Simulation summary

1. Hf4C3N [Pm-3m]: DFT-PBEsol volume 12.0 Å³/atom
2. Mo$_6$PtAl [Pm-3, cubic], +1.5% [111] uniaxial strain: MACE-MPA-0 (machine-learned potential) volume 15.7 Å³/atom
3. ScBN$_2$ [R-3m, rhombohedral]: DFT-PBE volume 8.5 Å³/atom
4. ordered Ge$_{0.5}$Sn$_{0.5}$O$_2$ [Cmmm, orthorhombic]: DFT-PBE volume 11.2 Å³/atom
5. ordered Ge$_{0.5}$Si$_{0.5}$O$_2$ [P321, trigonal], -1% isotropic strain within the (0001) plane: DFT-r2SCAN volume 16.4 Å³/atom
6. Sn$_2$GeTe$_3$ [P-3m1, trigonal]: CHGNet 0.3.0 (machine-learned potential) volume 30.9 Å³/atom
7. CuAu-ordered In$_{0.5}$Ga$_{0.5}$P, -2% isotropic strain within the (001) plane: DFT-PBE volume 23.0 Å³/atom
8. Al$_3$Ta$_3$N$_8$ [Pm, monoclinic]: DFT-PBEsol volume 13.2 Å³/atom
9. Rb$_2$MnFeF$_6$ [P4/mmm, tetragonal]: PBE+U volume 15.6 Å³/atom
10. zinc-blende gallium(III) antimonide, +2.4% isotropic strain within the (110) plane: DFT (LDA) volume 28.8 Å³/atom
11. ScPtCdAl [F-43m, cubic]: PET-OMat-S (machine-learned potential) volume 18.0 Å³/atom
12. ordered Sc$_{0.6}$Al$_{0.4}$N [C2/m, monoclinic]: MACE-MPA-0 (machine-learned potential) volume 10.3 Å³/atom